First-principles data

Calculations on cubic Laves phase MgZn2 with revPBE yield a near-Fermi-level density of states (DOS, window half-width ≈ 0.4 eV) of 0.307 states/eV per atom.
Calculations on a Zn_Pd center in Au2PdSn3 (space group No. 164) (16.7% Zn) with r²SCAN yield a near-Fermi-level density of states (DOS, window half-width ≈ 0.4 eV) of 0.361 states/eV per atom.
With rev-vdW-DF2, we obtain for FeNbSe4 (space group No. 187) a near-Fermi-level density of states (DOS, window half-width ≈ 0.4 eV) of 0.666 states/eV per atom, a spin polarization near the Fermi level of -12.22 % and a largest atomic spin magnetic moment of 1.575 μB.
Calculations on LaTiO3 (space group No. 140) with LDA yield a near-Fermi-level density of states (DOS, window half-width ≈ 0.4 eV) of 0.436 states/eV per atom.
Calculations on Ca2CrReO6 (space group No. 225) with PBE (remark: doubtful) yield a near-Fermi-level density of states (DOS, window half-width ≈ 0.4 eV) of 0.226 states/eV per atom, a spin polarization near the Fermi level of -79.36 % and a largest atomic spin magnetic moment of 1.951 μB.
Calculations on a neutral Si_Ti center in HfTiSi4 (space group No. 22) (36-atom cell) with PBEsol yield a near-Fermi-level density of states (DOS, window half-width ≈ 0.4 eV) of 0.368 states/eV per atom.
With PBE, we obtain for Ge substituting for C (next to 2 Nb and 4 Ta) in TaNbCN (space group Pmm2) (1 in 8) a near-Fermi-level density of states (DOS, window half-width ≈ 0.4 eV) of 0.549 states/eV per atom.
With PBEsol, we obtain for Nb6AlGa (space group Pm-3) a near-Fermi-level density of states (DOS, window half-width ≈ 0.4 eV) of 1.235 states/eV per atom.
With r²SCAN, we obtain for W substituting for Nb in C15 NbCr2 (space group Fd-3m) (1 in 8) (remark: doubtful) a near-Fermi-level density of states (DOS, window half-width ≈ 0.4 eV) of 0.992 states/eV per atom.
With PBEsol, we obtain for face-centered cubic Pt a near-Fermi-level density of states (DOS, window half-width ≈ 0.4 eV) of 1.488 states/eV per atom, a direction-averaged Drude plasma frequency of 8.919 eV and a direction-averaged ρλ of 3.443 10⁻¹⁶ Ω m². Experiment gives Pt (Fm-3m) a plasma energy of 6.6 eV (300 K, infrared Drude fit).
With PBE, we obtain for Ru3Os (space group No. 44) a near-Fermi-level density of states (DOS, window half-width ≈ 0.4 eV) of 0.795 states/eV per atom, a direction-averaged Drude plasma frequency of 8.077 eV, a direction-averaged ρλ of 5.238 10⁻¹⁶ Ω m² and a ΔE_mix vs. P63/mmc Os and P63/mmc Ru of -5.888 meV atom⁻¹.
Calculations on TiRu2Al (space group No. 123) with r²SCAN (remark: doubtful: the average over energy may be far from the value at the Fermi level itself, and can even change the other way) yield a near-Fermi-level density of states (DOS, window half-width ≈ 0.4 eV) of 0.515 states/eV per atom.
With PBEsol, we obtain for Ni substituting for Cr in VCr (space group Pm-3m) (1 in 16) a near-Fermi-level density of states (DOS, window half-width ≈ 0.4 eV) of 0.852 states/eV per atom.
With PBEsol, we obtain for a neutral Zn_Cu center in CuZnS2 (space group No. 115) (32-atom cell) a near-Fermi-level density of states (DOS, window half-width ≈ 0.4 eV) of 0.506 states/eV per atom.
With rev-vdW-DF2, we obtain for a Sn_Pt center in PtPdS4 (space group No. 10) (1 in 4) a near-Fermi-level density of states (DOS, window half-width ≈ 0.4 eV) of 0.204 states/eV per atom.
Calculations on a S_P center in MoP (space group No. 194) (25% S) with LDA yield a near-Fermi-level density of states (DOS, window half-width ≈ 0.4 eV) of 0.429 states/eV per atom.
Calculations on a B_C center in Si2CGe (space group No. 31) (12.5% B) with GFN1-xTB (tight binding) yield a near-Fermi-level density of states (DOS, window half-width ≈ 0.4 eV) of 0.084 states/eV per atom.
Calculations on TiTaNbN3 (space group No. 25) with revPBE yield a near-Fermi-level density of states (DOS, window half-width ≈ 0.4 eV) of 0.433 states/eV per atom.
With PBE, we obtain for a Se_B center in AlB2-type HfB2 (1 in 16) a near-Fermi-level density of states (DOS, window half-width ≈ 0.4 eV) of 0.243 states/eV per atom.
Calculations on Au2In2SnSb (space group No. 25) with LAK yield a near-Fermi-level density of states (DOS, window half-width ≈ 0.4 eV) of 0.340 states/eV per atom.
With PBE, we obtain for a P_O center (next to 1 Mg and 3 Mo) in majindeite (Mg2Mo3O8) (1 in 16) (remark: doubtful: the cell's symmetry or starting geometry may have kept it from a lower structure) a near-Fermi-level density of states (DOS, window half-width ≈ 0.4 eV) of 0.261 states/eV per atom.
Calculations on a neutral V_O center (site 2 of 3) in PdNb2O3S3 (space group No. 8) (27-atom cell) with r2SCAN+D3(BJ) yield a near-Fermi-level density of states (DOS, window half-width ≈ 0.4 eV) of 0.138 states/eV per atom.
Calculations on a Mn_Al center in Al2CoCu (space group No. 123) (12.5% Mn) with PBEsol yield a near-Fermi-level density of states (DOS, window half-width ≈ 0.4 eV) of 0.453 states/eV per atom, a spin polarization near the Fermi level of 1.82 %, a total magnetization of the cell of 5.338 μB and a largest atomic spin magnetic moment of 3.039 μB.
Calculations on a neutral Mo_S center (site 2 of 4) in TiMo3S8 (space group No. 187) (36-atom cell) with rev-vdW-DF2 yield a near-Fermi-level density of states (DOS, window half-width ≈ 0.4 eV) of 0.198 states/eV per atom.
With r²SCAN, we obtain for a Fe_Co center in CoNi2S4 (space group No. 70) (1 in 4) (remark: doubtful) a near-Fermi-level density of states (DOS, window half-width ≈ 0.4 eV) of 0.490 states/eV per atom.
With r2SCAN+SOC, we obtain for W substituting for Ti in TiTaC2 (space group Pmmn) (1 in 8) a near-Fermi-level density of states (DOS, window half-width ≈ 0.4 eV) of 0.282 states/eV per atom.
Calculations on Te3Se (space group No. 229) with r²SCAN yield a near-Fermi-level density of states (DOS, window half-width ≈ 0.4 eV) of 0.568 states/eV per atom.
With vdW-DF-cx, we obtain for CaPd2P2 (space group I4/mmm) a near-Fermi-level density of states (DOS, window half-width ≈ 0.4 eV) of 0.381 states/eV per atom.
With PBE, we obtain for a neutral Co_Zn center in Co3ZnSi5 (space group No. 156) (36-atom cell) a near-Fermi-level density of states (DOS, window half-width ≈ 0.4 eV) of 0.509 states/eV per atom, a spin polarization near the Fermi level of -3.69 % and a largest atomic spin magnetic moment of 0.782 μB.
With PBEsol, we obtain for Cu (space group No. 225) a near-Fermi-level density of states (DOS, window half-width ≈ 0.4 eV) of 0.291 states/eV per atom.
Calculations on a neutral Ge_Sn center (site 3 of 4) in Ge2Sn (space group No. 156) (36-atom cell) with PBE yield a near-Fermi-level density of states (DOS, window half-width ≈ 0.4 eV) of 0.133 states/eV per atom.
With PBE, we obtain for Ge7C (space group P-43m) a near-Fermi-level density of states (DOS, window half-width ≈ 0.4 eV) of 0.131 states/eV per atom, a shear modulus (VRH average) of 48.97 GPa, a Hill-averaged Young's modulus of 119.7 GPa, a maximum zone-centre phonon frequency ω_max of the modelled cell of 472.9 1/cm, a ΔE_mix vs. Fd-3m C and Fd-3m Ge of 304.3 meV atom⁻¹ and a Poisson's ratio (Hill) of 0.222.